Computed values

[DD-PBE0 on HSE06 geometries] 4H-SiC [P63mc], interstitial N next to interstitial O, 4H polytype, charge +2, spin 1/2, about Cs symmetry, nucleus: C with 1 N at 1.43 Å, 1 O at 1.43 Å and 2 Si at 1.90 Å, 1.43 Å from the atom with the most spin: isotropic ¹³C hyperfine coupling a = -11.0 MHz, axial ¹³C hyperfine coupling b (A∥ = a + 2b) = 12.3 MHz, net spin on the atom (in its Voronoi cell) = 0.096 electrons